DFT results

[r2SCAN meta-GGA] orthorhombic Y₄AuCSb (space group #63): plasma frequency ωp = 1.33 eV, square root of the mean-square Fermi velocity = 2.58 ×10⁵ m/s, product of electrical resistivity ρ and carrier mean free path λ = 77.3 ×10⁻¹⁶ Ω m², plasma frequency along the direction where it is lowest = 1.21 eV, largest principal plasma frequency = 1.44 eV, resistivity–mean free path product along the best axis = 64.9 ×10⁻¹⁶ Ω m²
[r2SCAN meta-GGA] AgAu7In2Bi2 (space group C2/m): average Ag Bader charge = 0.30 e, average Au Bader charge = -0.38 e, average In Bader charge = 0.70 e, average Bi Bader charge = 0.47 e
[r2SCAN+U+rVV10] rhombohedral manganese vanadium bromide Mn₃VBr₈ (space group #166): manganese electric field gradient (Vzz) = 0.35 ×10²¹ V/m², ηQ(Mn) = 0.29, modulus of the manganese nuclear quadrupole coupling e²Qq/h = 2.83 MHz, highest pure quadrupole resonance frequency of manganese = 0.834 MHz, vanadium electric field gradient (Vzz) = -0.108 ×10²¹ V/m², ηQ(V) = 0.00
[r2SCAN+rVV10] monoclinic rubidium mercury technetium chloride Rb₂HgTcCl₆ (space group #12): rubidium electric field gradient (Vzz) = 1.85 ×10²¹ V/m², ηQ(Rb) = 0.09, modulus of the rubidium nuclear quadrupole coupling e²Qq/h = 5.98 MHz, highest pure quadrupole resonance frequency of rubidium = 2.99 MHz, technetium electric field gradient (Vzz) = -0.46 ×10²¹ V/m², ηQ(Tc) = 0.93